Simulation summary

| formula | case | method | remark | result |
|---|---|---|---|---|
| interstitial H near the interface of amorphous HfO2 on monolayer MoS2 | 4.3 Å into the amorphous HfO2 from interface 1, bonded to 1 Hf + 1 O at charge +1, bonded to 2 Hf at charge -1 | HISS | one site in one model; one charge is only metastable; its depth differs with its charge; the same calculation in HSE06 missed its lab check | transition level above valence band of monolayer MoS2 (+1/-1) 2.96 eV |
| an O vacancy near the interface of amorphous SiO2 on monolayer MoS2 | 2.7 Å into the amorphous SiO2 from interface 1, at a site bonded to 2 Si | HSE06+D3(BJ) | one site in one model; a metastable level; not converged with the cell's size; this method missed its lab check | transition level above valence band of monolayer MoS2 (+2/+1) 0.47 eV; transition level below conduction band of monolayer MoS2 (+2/+1) 1.65 eV; transition level above valence band of amorphous SiO2 (+2/+1) 3.19 eV; transition level below conduction band of amorphous SiO2 (+2/+1) 4.29 eV |